Q: What does transition-state theory on r2SCAN+rVV10 give for the etch step (*O)3Si(NH2) + HCl(g) → (*O)2SiCl(NH2) + *OH (HCl breaking the Si-O back bond) on α-cristobalite SiO2(101) with 4.9 NH2 per nm² (1.63 nm² cell) (remark: this method missed its lab check on barriers; a higher saddle may lie on the way; a proton is already shared or passed in the adsorbed state; the surface is metastable, as it has a lower form)?
A: The log₁₀ of the surface reaction rate constant k (s⁻¹) from the adsorbed state at 25 °C is -19.2, the log₁₀ of the surface reaction rate constant k (s⁻¹) from the adsorbed state at 250 °C is -5.5 and the log₁₀ of the surface reaction rate constant k (s⁻¹) from the adsorbed state at 600 °C is 1.8.